Q: What does DFT (LDA) give for the (1 0 0) PbSn4Se5 surface (I4/mmm, no. 139) (t_film = 4.2 Å)?
A: The surface energy is 0.32 J/m².

Task: estimate the HSE06@PBE result for the (1 1 0) anatase-type zirconium dioxide surface (I4_1/amd, no. 141) (t_film = 7.1 Å).
Answer: electron affinity 1.90 eV
Measurements on ZrO2 (phase not stated) find an electron affinity of 2.4 eV.

Q: What does DFT-PBEsol give for La3SiI5 (P-1, no. 2)?
A: The calculated band gap is 0.34 eV.

Q: What does DFT-PBEsol give for the (0 1 0) Ge2N2O surface (Cmc2_1, no. 36) (t_film = 8.8 Å) (remark: doubtful: it includes the strain energy of another functional's geometry)?
A: The surface energy is 1.58 J/m².

Q: What does PBE+D3 give for the (0001) GaAlO3 surface (R-3, no. 148) (t_film = 4.5 Å)?
A: The electron affinity is 3.24 eV.

Task: estimate the DFT-PBE result for a V_Sn^0 center (site 3 of 3) in SnSiC2 (P3m1, no. 156) (periodic cell with 36 atoms) (remark: doubtful: the moment doesn't fit the electron count, so bands are partly filled on this k-mesh).
Answer: net spin moment of the cell 2.233 μB and largest spin moment on one atom 0.233 μB

Q: What does PBE+D3(BJ) give for the (1 1 0) CdZnTe2 surface (I-42d, no. 122) (t_film = 8.9 Å)?
A: The surface energy is 0.39 J/m².

Task: estimate the DFT-PBEsol result for OsRuP4 (P2_1/c, no. 14).
Answer: mean electron effective mass 0.73 electron masses